Within r2SCAN+U, ZnMn2F6 in Pnnm, #58 is found to have a Pugh's ratio B/G of 2.76, a longitudinal wave velocity of 4.59 km/s, a transverse sound velocity of 2.27 km/s, an average speed of sound of 2.55 km/s, a T_Debye of 320 K and a minimum phonon thermal conductivity of 0.90 W m⁻¹ K⁻¹.

Ba3MgTaNbO9 in P3m1, #156 was studied in r²SCAN, where its Pugh's ratio B/G equals 1.62, its longitudinal wave velocity equals 6.16 km/s, its transverse sound velocity equals 3.59 km/s, its average speed of sound equals 3.98 km/s, its T_Debye equals 495 K and its minimum phonon thermal conductivity equals 1.3 W m⁻¹ K⁻¹.